Simulation summary

At the HSE06 hybrid DFT level, ordered CsRhSe0.5S1.5 (Cm) (remark: doubtful) shows an electron effective mass of 0.38 electron masses.
At the MS0 level, HfTeH2 (R3m) shows an electron effective mass of 0.28 electron masses.